r²SCAN predicts that UAu2Sn (space group No. 139) has an average QTAIM atomic volume of U of 20.2 Å^3, an average QTAIM atomic volume of Au of 23.5 Å^3 and an average QTAIM atomic volume of Sn of 21.6 Å^3. r²SCAN predicts that Mg3HfZr (space group No. 186) has a CIE L* of 84, an a* (CIELAB colour) of 0.00, a yellowness (b*) of 3 and a C* value in CIELAB color space of 3. r²SCAN gives HfNiIrAl (space group No. 216) a d ln M/d ln V of 0.99 and a modulus of hydrostatic compression of 201 GPa. HSE06 predicts that C19H12CoN4O4 (space group No. 9) has a theoretical smallest valence-to-conduction band separation at the same k-point of 2.74 eV. r²SCAN+rVV10 predicts that CaBi2 (space group Cmcm) has an intensity reflection coefficient at 450 nm of 56 %, an intensity reflection coefficient at 550 nm of 56 %, an intensity reflection coefficient at 633 nm of 61 % and an intensity reflection coefficient at 650 nm of 63 %. r²SCAN predicts that Mg2Au3Zn2 (space group No. 65) has an imaginary dielectric function ε_2 (interband only) at 0.5 eV of 58, an imaginary dielectric function ε_2 (interband only) at 0.75 eV of 45, an imaginary dielectric function ε_2 (interband only) at 1 eV of 42, an imaginary dielectric function ε_2 (interband only) at 1.25 eV of 28, an imaginary dielectric function ε_2 (interband only) at 1.5 eV of 24 and an imaginary dielectric function ε_2 (interband only) at 2 eV of 17. r²SCAN+rVV10 predicts that C15H10N4O2 (space group No. 2) has a shortest C–H bond length of 1.08 Å, a shortest C–O bond length of 1.21 Å, a N–N nearest-neighbor distance of 1.29 Å, a shortest C–N bond length of 1.36 Å and a C–C nearest-neighbor distance of 1.38 Å. r²SCAN predicts that CuAmOTe (space group No. 129) has a plasma frequency ω_p of 1.50 eV, a v_F,rms of 1.82 ×10⁵ m/s, a λ × ρ_0 of 47.5 ×10⁻¹⁶ Ω m², an ω_p,min of 0.58 eV, a highest plasma frequency ω_p in any direction of 1.79 eV and a ρ_0λ along the best axis of 34.9 ×10⁻¹⁶ Ω m².